First-principles data

At the mBEEF level, a neutral Si-on-Ge antisite in Co2Ni2GeSi3 (Pm) (32-atom cell) shows a density of electronic states g(E) within roughly 0.4 eV on either side of the Fermi level of 0.298 states/eV per atom.
At the BLYP level, a neutral Ga-on-Ge antisite defect in CaGaGeRh₃ (#187) (36 atoms/cell) shows a density of electronic states g(E) within roughly 0.4 eV on either side of the Fermi level of 0.478 states/eV per atom.
At the DFT-PBEsol level, Ge substituting for Mo in cubic perovskite BaMoO3 (Pm-3m) (14.3% Ge) shows a density of electronic states g(E) within roughly 0.4 eV on either side of the Fermi level of 0.327 states/eV per atom.
According to DFT (r2SCAN), Pt replacing Ni (site 1 of 3) in Fe₃MnNi₃ (#160) (16.7% Pt doping) has a density of electronic states g(E) within roughly 0.4 eV on either side of the Fermi level of 0.857 states/eV per atom, a near-EF spin polarization of -62.45 %, a total spin magnetic moment of the cell of 28.2 μ_B and a highest spin magnetic moment among all atomic sites of 3.452 μ_B.